Calculated properties

Mg3SSe2(100) slab [#71], 7.6 Å thick film by r2SCAN meta-GGA → ionization potential 5.37 eV
Zn4CdS5(100) slab [#44], 3.8 Å thick film by r2SCAN meta-GGA → ionization potential 6.33 eV
SnPdAg2F8(110) slab [#2], 7.5 Å thick film by GGA-PBEsol → ionization potential 6.66 eV
SnSrS2(001) slab [#11], 11.8 Å thick film by HISS → ionization potential 2.92 eV
PtLi2F6(100) slab [#136], 4.6 Å thick film by HSE06 hybrid DFT → ionization potential 9.62 eV
GaBiO3(010) slab [#26], 5.9 Å thick film by GGA-PBEsol → ionization potential 5.24 eV
NaCl-type LiI(110) slab, 8.4 Å thick film by r2SCAN+rVV10 → ionization potential 6.17 eV [measured: LiI (Fm-3m): ionisation energy = 7.3 eV (photoemission threshold)]
LuCoO3 perovskite [Pnma], (100) surface, 8.1 Å film by r2SCAN meta-GGA → ionization potential 5.41 eV